[SOGGA] La6SiP2S3 (C2/m), neutral lanthanum-site vacancy (next to 2 P, 3 S and 1 Si), 36-atom cell (remark: doubtful): DOS near E_F (about ±0.4 eV) = 0.298 states/eV per atom
[vdW-DF-cx] GaRuZrSc (P4mm), titanium substitutional on scandium, 1 in 8: DOS near E_F (about ±0.4 eV) = 0.475 states/eV per atom
[GGA-PBEsol] Y5Ge3 (P63/mcm), Zr substituting for Y (8-fold site), 1 in 20: DOS near E_F (about ±0.4 eV) = 0.692 states/eV per atom
[OFR2] IrNi2 (I4/mmm), Pt substituting for Ir, 11.1% Pt: DOS near E_F (about ±0.4 eV) = 1.666 states/eV per atom
[MS-PBEl] MoV7 (R-3m), titanium substitutional on molybdenum, 1 in 4: DOS near E_F (about ±0.4 eV) = 1.508 states/eV per atom
[OFR2] Al3La4O10 (I4/mmm), carbon substitutional on oxygen (site 3 of 4), 10% C: DOS near E_F (about ±0.4 eV) = 0.180 states/eV per atom
[r2SCAN-L] theta-TaN (P-6m2), sodium substitutional on tantalum, 1 in 18: DOS near E_F (about ±0.4 eV) = 0.219 states/eV per atom
[GGA-PBEsol] Nb2ZrHfN4 (P-1), sulfur substitutional on nitrogen (next to 1 Hf, 3 Nb and 2 Zr), 1 in 16 (remark: doubtful: the cell isn't fully relaxed): DOS near E_F (about ±0.4 eV) = 0.294 states/eV per atom